Q: What does RPBE give for the Σ33(554) symmetric tilt grain boundary with a [1-10] tilt axis in BCC Nb (remark: not checked against measurements)?
A: The work of separation is 3.22 J/m².

Task: estimate the PBEsol result for the (103) twin boundary of MnP-structured NiSi (remark: not checked against measurements; a lower structure may exist; the cut leaves faces that lie above the crystal's plain ones).
Answer: work of separation 3.98 J/m²

Q: What does r2SCAN give for the Σ11 (332)[1-10] symmetric tilt grain boundary in CsCl-type NiAl (remark: not checked against measurements)?
A: The work of separation is 3.31 J/m².

Task: estimate the PBEsol result for m-ZrO<sub>2</sub> (120) twin boundary (remark: not checked against measurements).
Answer: work of separation 1.98 J/m²

Task: estimate the RPBE result for the Ru(0001)/C/Ru(0001) sandwich (hcp Ru, 12.3 C atoms per nm²) (from bottom to top, no twist between close-packed directions) (remark: the same calculation in r2SCAN missed its lab check; an idealized interface).
Answer: work of separation (at the weakest cut) 3.73 J/m²

Task: estimate the PBEsol result for the Σ3 (112)[1-10] symmetric tilt grain boundary in bcc Ta (remark: not checked against measurements).
Answer: work of separation 5.66 J/m²

Task: estimate the PBEsol result for the Σ41 (910)[001] symmetric tilt grain boundary in fcc Al (remark: not checked against measurements; the work of separation may be too high; may not be converged; may depend on the cell's size).
Answer: work of separation 1.81 J/m²

Q: What does r2SCAN give for the Σ7 (321)[-111] symmetric tilt grain boundary in rock-salt TiN (remark: not checked against measurements)?
A: The work of separation is 2.92 J/m².

Q: What does r2SCAN give for Re (hcp) bicrystal with a (11-25) symmetric tilt boundary, rotation axis [1-100] (remark: not checked against measurements)?
A: The work of separation is 5.38 J/m².

Task: estimate the r2SCAN result for the Σ87 (11 -7 2)[11-2] symmetric tilt grain boundary in bcc Mo (remark: not checked against measurements).
Answer: work of separation 4.42 J/m²

Task: estimate the PBEsol result for the Σ57 (871)[-111] symmetric tilt grain boundary in fcc Rh (remark: not checked against measurements; a lower structure may exist; the work of separation may be too high; may not be converged; may depend on the cell's size).
Answer: work of separation 4.49 J/m²

Q: What does RPBE give for the Σ9 (552)/(-1-12)[1-10] asymmetric tilt grain boundary in fcc Ir (remark: not checked against measurements; the cut leaves faces that lie above the crystal's plain ones)?
A: The work of separation is 3.90 J/m².

Task: estimate the PBEsol result for Σ3 (55-7)/(-1-13)[1-10] asymmetric tilt grain boundary in fcc Cu (remark: not checked against measurements; may depend on the cell's size).
Answer: work of separation 3.05 J/m²

Task: estimate the r2SCAN result for the Σ11 (441)/(-2-25)[1-10] asymmetric tilt grain boundary in CsCl-type RuAl (remark: not checked against measurements).
Answer: work of separation 3.74 J/m²

Q: What does PBEsol give for the Σ7 (321)[-111] symmetric tilt grain boundary in fluorite NiSi2 (remark: not checked against measurements)?
A: The work of separation is 2.02 J/m².

Q: What does PBEsol give for the Σ37 (610)[001] symmetric tilt grain boundary in diamond-cubic Si (remark: not checked against measurements)?
A: The work of separation is 2.30 J/m².